Simulation summary

compound & system & method & remark & initial-state In 1s binding-energy shift (relative to its element's mean in the defect-free film) [eV] & initial-state In 1s binding-energy shift (relative to the same atom without the defect) [eV] \\
\hline
InGaZnO$_{4}$ with an amorphous structure & In atom (bonded to 6 O; 3.98 Å from the defect) at an O vacancy holding one H (charge -1; as H on metal; the missing O was bonded to 3 In and 1 Ga; nearest metals Ga at 1.5 Å, Zn at 1.9 Å, Ga at 2.2 Å, Zn at 3.2 Å and Ga at 3.3 Å) & r2SCAN meta-GGA & not checked against measurements; a learned potential made the glass; metals trap two of the electrons, and in HSE06 such forms are almost never as stable as charge +1; without the cell's charged background, about 0.2 eV higher per unit of positive charge; with the core hole its sign may differ & -0.26 & -0.26 \\